Simulation summary

Formula, Space group, System, Functional, Remark, Result
wurtzite ZnO, P63mc, "N on O's site, net spin 1 μB at charge 0 and 0 μB at charge -1", HISS + one-dimensional multiphonon theory with HSE06 coupling, "this level is far from its measurements; such values missed their lab check badly, and real capture can be far faster", electron capture cross section by direct multiphonon emission at 300 K for the defect in charge state 0 8.3e-18 cm²
the gas-phase ion-pair formation e⁻ + ZnH(SiH3) → ZnH⁺ + SiH3⁻ + e⁻, -, -, ωB97M-V//ωB97X-D3(BJ), not checked against measurements, reaction threshold energy from thermochemistry at 0 K 9.35 eV
pristine (010) facet of Pnma NiSi (smallest lattice constant b), -, "surface Si atom (bonded to 4 Ni and Si, and to Br of the adsorbate; 0.1 Å above the adsorbate-free surface's top heavy atom; one of 2 alike) beside reacted Br2 (split into 2 × Br (on Si)), θ = 0.89 nm⁻²", r2SCAN ΔSCF on r2SCAN+rVV10 geometries, "its lab check passed, but had no case like this; the thin slab distorts; the surface is metastable, as it has a lower form; other products may be lower", "Si 2p3/2 binding energy (referenced to the Fermi level, calibrated to one measured line) 99.76 eV; Si 2p3/2 BE shift from the substrate signal 0.20 eV; initial-state part of BE(Si 2p3/2) − BE(substrate Si 2p3/2) 0.14 eV; Si 2p3/2 XPS shift due to final-state effects, measured from the substrate's own peak 0.06 eV"
gas-phase ion-pair formation e⁻ + GeHMeCl2 → GeHMeCl⁺ + Cl⁻ + e⁻, -, -, B2GP-PLYP-D3(BJ)//ωB97X-D3(BJ), not checked against measurements, reaction threshold energy from thermochemistry at 0 K 8.03 eV